{"compound": "the gas-phase dissociative ionization e⁻ + SnOI → SnO⁺ + I + 2 e⁻", "method": "CCSD(T)//ωB97X-D3(BJ)", "remark": "not checked against measurements", "thermochemical threshold energy at 0 K [eV]": 10.30}
{"compound": "the gas-phase ion-pair formation e⁻ + MoOCl → MoCl⁺ + O⁻ + e⁻", "method": "PBE0-D3(BJ)//ωB97X-D3(BJ)", "remark": "not checked against measurements", "thermochemical threshold energy at 0 K [eV]": 12.73}
{"compound": "the gas-phase dissociative ionization e⁻ + Cu(O2CH)2 → Cu(O2CH) + O2CH⁺ (rearranged) + 2 e⁻", "method": "r²SCAN-D4//ωB97X-D3(BJ)", "remark": "not checked against measurements", "thermochemical threshold energy at 0 K [eV]": 11.59}
{"compound": "gas-phase dissociative ionization e⁻ + Mo(NtBu)(NMe2) → Mo(NtBu) + NMe2⁺ + 2 e⁻", "method": "ωB97M-V//ωB97X-D3(BJ)", "remark": "not checked against measurements; a ground state's spin is unsure; the ion is taken intact, though it has a lower isomer", "thermochemical threshold energy at 0 K [eV]": 12.27}
{"compound": "gas-phase dissociative ionization e⁻ + ScMe2 → ScMe + CH3⁺ + 2 e⁻", "method": "r²SCAN-D4//ωB97X-D3(BJ)", "remark": "not checked against measurements", "thermochemical threshold energy at 0 K [eV]": 12.71}
{"compound": "gas-phase dissociative ionization e⁻ + Rh(hfac)(CO) → Rh(CO) + hfac⁺ (rearranged) + 2 e⁻", "system": "hfac: hexafluoroacetylacetonato", "method": "ωB97M-V//ωB97X-D3(BJ)", "remark": "not checked against measurements", "thermochemical threshold energy at 0 K [eV]": 13.57}
{"compound": "the gas-phase dissociative ionization e⁻ + RhBr2 → RhBr⁺ + Br + 2 e⁻", "method": "B2GP-PLYP-D3(BJ)//ωB97X-D3(BJ)", "remark": "not checked against measurements; includes a large, rough spin-orbit shift", "thermochemical threshold energy at 0 K [eV]": 11.16}
{"compound": "reaction MoCl(CO)2(g) + e⁻ → MoCl(CO)(g) + CO⁺(g) + 2e⁻", "method": "r²SCAN-D4//ωB97X-D3(BJ)", "remark": "not checked against measurements; a ground state's spin is unsure", "thermochemical threshold energy at 0 K [eV]": 15.36}
{"compound": "electron-induced dipolar dissociation of gaseous BBr3 into Br⁻ and BBr2⁺", "method": "PBE0-D3(BJ)//ωB97X-D3(BJ)", "remark": "not checked against measurements", "thermochemical threshold energy at 0 K [eV]": 8.15}
{"compound": "reaction WO2Br2(g) + e⁻ → WOBr2(g) + O⁻(g)", "method": "B2GP-PLYP-D3(BJ)//ωB97X-D3(BJ)", "remark": "not checked against measurements; a ground state's spin is unsure", "thermochemical threshold energy at 0 K [eV]": 5.94}
{"compound": "gas-phase dissociative ionization e⁻ + SiMeI3 → SiI3 + CH3⁺ + 2 e⁻", "method": "r²SCAN-D4//ωB97X-D3(BJ)", "remark": "not checked against measurements", "thermochemical threshold energy at 0 K [eV]": 13.43}
{"compound": "gas-phase dissociative electron attachment e⁻ + Mo(NtBu)2Me2 → Mo(NtBu)Me2 + NtBu⁻", "method": "r²SCAN-D4//ωB97X-D3(BJ)", "remark": "not checked against measurements; the double hybrid and the other functionals disagree", "thermochemical threshold energy at 0 K [eV]": 4.79}
{"compound": "reaction GaCl(OH2)(g) + e⁻ → GaCl(g) + H2O⁺(g) + 2e⁻", "method": "B2GP-PLYP-D3(BJ)//ωB97X-D3(BJ)", "remark": "not checked against measurements", "thermochemical threshold energy at 0 K [eV]": 12.76}
{"compound": "gas-phase dissociative ionization e⁻ + SnHMe3 → SnHMe2 + CH3⁺ + 2 e⁻", "method": "PBE0-D3(BJ)//ωB97X-D3(BJ)", "remark": "not checked against measurements", "thermochemical threshold energy at 0 K [eV]": 12.86}
{"compound": "gas-phase dissociative ionization e⁻ + Mo(CO)3(PMe3) → Mo(CO)3⁺ + PMe3 + 2 e⁻", "method": "B2GP-PLYP-D3(BJ)//ωB97X-D3(BJ)", "remark": "not checked against measurements", "thermochemical threshold energy at 0 K [eV]": 10.25}
{"compound": "gas-phase dissociative electron attachment e⁻ + nOctSH → CH3CH2CH2CH2CH2CH2CH2CHSH + H⁻", "system": "parent molecule: 1-octanethiol", "method": "CCSD(T)//ωB97X-D3(BJ)", "remark": "not checked against measurements", "thermochemical threshold energy at 0 K [eV]": 3.25}
{"compound": "electron-induced dipolar dissociation of gaseous MnOBr into O⁻ and MnBr⁺", "method": "B2GP-PLYP-D3(BJ)//ωB97X-D3(BJ)", "remark": "not checked against measurements", "thermochemical threshold energy at 0 K [eV]": 10.13}
{"compound": "the gas-phase dissociative electron attachment e⁻ + Ta(NH2)5 → Ta(NH2)4 + NH2⁻", "method": "PBE0-D3(BJ)//ωB97X-D3(BJ)", "remark": "not checked against measurements", "thermochemical threshold energy at 0 K [eV]": 2.92}
{"compound": "the gas-phase dissociative ionization e⁻ + GaMe(Me-amd) → Ga(Me-amd)⁺ + CH3 + 2 e⁻", "system": "Me-amd: N,N'-dimethylacetamidinato", "method": "ωB97M-V//ωB97X-D3(BJ)", "remark": "not checked against measurements", "thermochemical threshold energy at 0 K [eV]": 8.57}
{"compound": "the gas-phase dissociative ionization e⁻ + CF3CH2CH3 → CF3 + C2H5⁺ + 2 e⁻", "system": "parent molecule: 1,1,1-trifluoropropane", "method": "PBE0-D3(BJ)//ωB97X-D3(BJ)", "thermochemical threshold energy at 0 K [eV]": 12.28}
{"compound": "gas-phase electron-impact dissociative ionization e + HfCl(NH2)3 → HfCl(NH2)2⁺ + NH2 + 2e", "method": "B2GP-PLYP-D3(BJ)//ωB97X-D3(BJ)", "remark": "not checked against measurements", "thermochemical threshold energy at 0 K [eV]": 11.06}
{"compound": "the gas-phase dissociative ionization e⁻ + WOCl4(SMe2) → WOCl4 + Me2S⁺ + 2 e⁻", "method": "r²SCAN-D4//ωB97X-D3(BJ)", "remark": "not checked against measurements", "thermochemical threshold energy at 0 K [eV]": 9.06}
{"compound": "the gas-phase dissociative ionization e⁻ + WO2Cl2 → WO2Cl⁺ + Cl + 2 e⁻", "method": "B2GP-PLYP-D3(BJ)//ωB97X-D3(BJ)", "remark": "not checked against measurements", "thermochemical threshold energy at 0 K [eV]": 13.99}
{"compound": "the gas-phase dissociative ionization e⁻ + SiH(OMe)2 → SiH(OMe)⁺ + OCH3 + 2 e⁻", "method": "r²SCAN-D4//ωB97X-D3(BJ)", "remark": "not checked against measurements", "thermochemical threshold energy at 0 K [eV]": 11.59}
{"compound": "the gas-phase dissociative electron attachment e⁻ + Mo(iPrCp)H2 → MoH2⁻ + iPrCp", "method": "ωB97M-V//ωB97X-D3(BJ)", "remark": "not checked against measurements", "thermochemical threshold energy at 0 K [eV]": 2.50}
{"compound": "gas-phase dissociative ionization e⁻ + Ru(CO)2(CNMe) → Ru(CO)(CNMe) + CO⁺ + 2 e⁻", "system": "CNMe: methyl isocyanide", "method": "B2GP-PLYP-D3(BJ)//ωB97X-D3(BJ)", "remark": "not checked against measurements; a ground state's spin is unsure", "thermochemical threshold energy at 0 K [eV]": 15.96}
{"compound": "the gas-phase dissociative electron attachment e⁻ + RuO2Br2 → RuO2Br + Br⁻", "method": "ωB97M-V//ωB97X-D3(BJ)", "remark": "not checked against measurements", "thermochemical threshold energy at 0 K [eV]": -1.47}
{"compound": "gas-phase dissociative electron attachment e⁻ + Cu(acac)(NH3) → Cu(NH3) + acac⁻", "system": "acac: acetylacetonato", "method": "ωB97M-V//ωB97X-D3(BJ)", "remark": "not checked against measurements", "thermochemical threshold energy at 0 K [eV]": 1.33}
{"compound": "gas-phase dissociative electron attachment e⁻ + InMe2(StBu) → InMe(StBu) + CH3⁻", "method": "ωB97M-V//ωB97X-D3(BJ)", "remark": "not checked against measurements", "thermochemical threshold energy at 0 K [eV]": 2.65}
{"compound": "gas-phase dissociative electron attachment e⁻ + HfCl3(SMe) → HfCl2(SMe) + Cl⁻", "method": "ωB97M-V//ωB97X-D3(BJ)", "remark": "not checked against measurements", "thermochemical threshold energy at 0 K [eV]": 1.74}
{"compound": "the gas-phase dissociative electron attachment e⁻ + SnMe3Br → SnMe3⁻ + Br", "method": "ωB97M-V//ωB97X-D3(BJ)", "remark": "not checked against measurements", "thermochemical threshold energy at 0 K [eV]": 2.09}
{"compound": "dissociative electron capture by Mg(NH2)2 in the gas phase giving Mg(NH2) + NH2⁻", "method": "CCSD(T)//ωB97X-D3(BJ)", "remark": "not checked against measurements", "thermochemical threshold energy at 0 K [eV]": 2.91}